We ran GGA-PBE on ordered Sn0.2Si0.3Ge0.5 in C2 (-2% uniaxial deformation along [100]) and found that its calculated bandgap energy is 0.31 eV.
When Ge3Cl8 in P21/c (-0.8% uniaxial strain along [010]) is calculated with HSE06@PBE, the calculated bandgap energy is 2.48 eV.
When Pt2 Si1 in I4/mmm (+3.6% uniaxial deformation along [100]) is calculated with r²SCAN, the calculated bandgap energy is 0.00 eV.
When CdPb4Se5 in I-4m2 is calculated with HSE, the calculated bandgap energy is 1.30 eV.